1. SrHOI in P6_3mc, -3% biaxial strain in the (0001) plane: DFT (PBEsol) (remark: without LO-TO splitting) highest-frequency Γ mode without LO–TO splitting 3548 1/cm
2. CdHgSe2 in Cm, +1.5% biaxial strain in the (001) plane, other dimensions held: Stillinger-Weber (force field) (remark: without LO-TO splitting) highest-frequency Γ mode without LO–TO splitting 240 1/cm
3. CuAl2Se3Br in Cm: DFT (r2SCAN) (remark: without LO-TO splitting) highest-frequency Γ mode without LO–TO splitting 405 1/cm
4. Sc3GaAlN5 in I4mm: DFT (PBEsol) (remark: without LO-TO splitting) highest-frequency Γ mode without LO–TO splitting 753 1/cm
5. Li5HF4 in R-3m, +3% biaxial strain in the (0001) plane, other dimensions held: DFT (r2SCAN) (remark: without LO-TO splitting) highest-frequency Γ mode without LO–TO splitting 1076 1/cm
6. ZnGaAlSeTe3 in P1: hybrid DFT (HSE06) (remark: without LO-TO splitting) highest-frequency Γ mode without LO–TO splitting 340 1/cm
7. NaBeP in P-6m2: PET-MAD-S 1.6 (machine-learned potential) (remark: without LO-TO splitting) highest-frequency Γ mode without LO–TO splitting 642 1/cm
8. ZrS3 in P21/m: DFT (LDA) (remark: without LO-TO splitting) highest-frequency Γ mode without LO–TO splitting 507 1/cm; vs experiment: highest zone-centre phonon = 529 cm⁻¹ (298 K, Ag mode, Raman)
9. HfZrMoRh in P4mm, at 3 GPa: PET-OMat-S (machine-learned potential) (remark: without LO-TO splitting) highest-frequency Γ mode without LO–TO splitting 211 1/cm
10. Ag4Cl3Br in I-42m: GFN1-xTB (tight binding) (remark: without LO-TO splitting) highest-frequency Γ mode without LO–TO splitting 214 1/cm
11. Li2MgH4 in I4/mmm: hybrid DFT (HSE06) (remark: without LO-TO splitting) highest-frequency Γ mode without LO–TO splitting 1682 1/cm
12. RbNaTeCl6 in P312, on the lattice of RbNaTeBr6: DFT (r2SCAN) (remark: without LO-TO splitting) highest-frequency Γ mode without LO–TO splitting 267 1/cm
13. Cu3Au-type Pt3Ge: PET-OMat-S (machine-learned potential) (remark: without LO-TO splitting) highest-frequency Γ mode without LO–TO splitting 172 1/cm
14. iron disilicide in P4/mmm: SG4 (remark: without LO-TO splitting) highest-frequency Γ mode without LO–TO splitting 555 1/cm
15. Ti2NbCN2 in Imm2: PET-OMAD-S (machine-learned potential) (remark: without LO-TO splitting) highest-frequency Γ mode without LO–TO splitting 684 1/cm
16. RbCdYF6 in P312: DFT (PBEsol) (remark: without LO-TO splitting) highest-frequency Γ mode without LO–TO splitting 445 1/cm